Calculated properties

## InGaZnO4 with an amorphous structure, O atom (neighbours Ga at 1.83 Å (which has 4 O), Zn at 2.02 Å (5 O), In at 2.06 Å (5 O)), defect-free quenched configuration #5, spectral broadening 1 eV, measured ZnO peak used as the energy calibration standard
r2SCAN with a full core hole results
remark: not checked against measurements; a learned potential made the glass
peak cross-section of the O K-edge absorption (1st of 3 peaks): 0.76 Mb
peak cross-section of the O K-edge absorption (2nd of 3 peaks): 0.82 Mb
peak cross-section of the O K-edge absorption (3rd of 3 peaks): 0.92 Mb